Simulation summary

[r²SCAN] Ca5Ge3 (I4/mcm), temperature: 1170, phases: both: volume of the crystal at 1170 K from ab initio molecular dynamics = 29.11 A^3/atom